Computed values

| Formula | Symmetry | Case | Method | Surface energy σ [J m⁻²] |
|---|---|---|---|---|
| tetragonal Ni2LaSi2 | I4/mmm | (001) slab, NM calculation | r2SCAN+rVV10 | 1.69 |
| trigonal CdCuI3 | P-31m | (10-12) slab | r2SCAN+rVV10 | 0.21 |